| Crystal | Space group | Functional | Result |
|---|---|---|---|
| MnPd6Zn | P4/mmm | r2SCAN+SOC | orbital moment μL of Mn for spins parallel to the c axis 0.014 μ_B; orbital moment μL of Mn for spins parallel to the a axis 0.015 μ_B |
| Ru2MnGa | P4/mmm | r2SCAN+SOC | orbital moment μL of Ru for spins parallel to the c axis 0.030 μ_B; orbital moment μL of Mn for spins parallel to the c axis 0.033 μ_B; orbital moment μL of Mn for spins parallel to the a axis 0.024 μ_B |